First-principles data

wurtzite AlN in P63mc, Hf on Al's site next to Y on Al's site, charge -1, spin 1, about Cs symmetry, nucleus: Al with 4 N at 1.88 to 1.90 Å, 5.44 Å from the atom with the most spin, mean of 2 alike
functional: HSE
remark: the isotropic part lacks core polarization
smallest-magnitude principal value of the ²⁷Al hyperfine tensor: 6.75 MHz
intermediate-magnitude principal value of the ²⁷Al hyperfine tensor: 6.79 MHz
largest-magnitude principal component of A(²⁷Al): 8.05 MHz

cubic elemental tantalum in Im-3m, randomly placed Mo atoms on Ta sites, 6.0 defects per 100 lattice sites, static lattice, directionally averaged
functional: LDA + Kubo-Greenwood on PBEsol geometries
remark: spin-orbit coupling, which is left out, would probably raise it
residual resistivity ρ_0: 4.7 μΩ cm
residual resistivity per unit defect concentration: 0.78 μΩ cm per % of sites

reaction Al(dmap)Cl* → Al(dmap)* + Cl* on Al/Cu-terminated θ-CuAl2(101), dmap: 1-dimethylamino-2-propoxide
functional: r2SCAN+rVV10//rev-vdW-DF2
remark: the same calculation in rev-vdW-DF2 missed its lab check
forward activation barrier from the adsorbed reactant: 0.69 eV

a-InGaZnO4 surface at a coverage of 6.9 OH/nm², band of the Si-H stretch of SiH2 bonded to two O (the higher in wavenumber of 2 such; one mode per cell) at the reacting site after the step O-H* + O-SiH2(NHtBu)* → (O)2SiH2* + tBuNH2 (earlier: SiH2(NHtBu)2 binds at O-H and loses NHtBu as tBuNH2), cell area 1.2 nm²
functional: rev-vdW-DF2
remark: one small patch, and a learned potential made the glass; the product may have lower forms
average interatomic distance in the bonds that stretch: 1.493 Å

CH3OH(ads) → CH3O(ads) + H(ads) on Ir(111) at a PF3 precoverage of 2.9 nm⁻², surface cell area 1.03 nm²
functional: r2SCAN+rVV10//rev-vdW-DF2
remark: the same calculation in rev-vdW-DF2 missed its lab check on clean surfaces' barriers; any barrier to entering the layer is left out
TS energy vs. gas-phase reactant: -0.12 eV

hexagonal AlTi2N in P6_3/mmc, MAX phase, uniaxial tension along [0001], all other stress components relaxed
functional: r²SCAN
Ti-Al bond length (most elongated bond of this type) under a tensile strain of 0%: 2.822 Å
Ti-Al bond length (most elongated bond of this type) under a tensile strain of 1%: 2.841 Å
Ti-Al bond length (most elongated bond of this type) under a tensile strain of 2.5%: 2.870 Å
Ti-Al bond length (most elongated bond of this type) under a tensile strain of 5%: 2.920 Å
Ti-Al bond length (most elongated bond of this type) under a tensile strain of 7.5%: 2.975 Å
Ti-Al bond length (most elongated bond of this type) under a tensile strain of 10%: 3.033 Å

reaction Ru(C6H6)(tmm)* → Ru(cyclo[CCHCHCHCHCH])(tmm)* + H* on Ru(0001) precovered with 10.1 O per nm², 1.59 nm² cell, tmm: trimethylenemethane
functional: harmonic transition-state theory on r2SCAN+rVV10//rev-vdW-DF2
remark: the same calculation in rev-vdW-DF2 missed its lab check on clean surfaces' barriers; any barrier to entering the layer is left out; may be too fast, as any rise to the separated fragments isn't counted
base-10 logarithm of the reaction probability per incident gas molecule at 300 °C, if not blocked by the layer: -0.5

a-SiCN:H with 21 at.% H (modeled as Si46N32C26H28), reaction Si-C + HCl → Si-Cl + H-C of one molecule with one Si-C bond, typical Si–C bond (1.92 Å), Si coordinated by 1 H + 1 N + 2 C, leaving C coordinated by 4 Si, angles to the bond 97°, 111° and 119°
functional: r2SCAN+rVV10
remark: this method missed its lab check on reaction energies; the glass is a bond-switching model; this glass's gap and easiest reactions may be those of defects; the molecule splits at another bond first
net reaction energy E_rxn (reference: molecule in vacuum and empty glass matrix, negative values favorable): 0.19 eV

AbbA BcA PtSSe/GaS bilayer, PtSSe on top with its Se plane facing GaS, then Pt, then S, bottom-up stacking notation, uppercase anions, strained into a commensurate 1×1 cell
functional: rev-vdW-DF2
remark: not checked against measurements
computed band-gap energy: 1.5 eV

TaBr5(ads) → TaBr4(ads) + Br(ads) on TaSi2(10-12) (Si termination, I precoverage 6.5 nm⁻²), surface cell area 1.53 nm²
functional: RPBE//rev-vdW-DF2
remark: the surface itself rearranges; the layer rearranges into a higher form than its reference, and a lower one may exist; the search may have missed a lower arrangement of the layer; the clean surface was searched harder than the layer; only an estimate, as no saddle converged; it binds differently on the clean surface
difference in gas-referenced transition-state energy between the covered and clean surfaces (covered − clean): 2.21 eV

macedonite (lead(II) titanate), P_Ti center
functional: HSE
remark: a charge may not be stable; the host's gap is unsure; this method missed its lab check
acceptor level (0/1−) above E_v: 3.02 eV
acceptor level (0/1−) below E_c: 0.09 eV

diamond-cubic germanium in Fd-3m, S_Ge-P_Ge associate, at the experimental lattice parameters, charge state +1, C_3v symmetry
functional: RPBE
average P–Ge bond length (3 bonds of the defect P, 64-site supercell, single k-point): 2.347 Å
average S–Ge bond length (3 bonds of the defect S, 64-site supercell, single k-point): 2.388 Å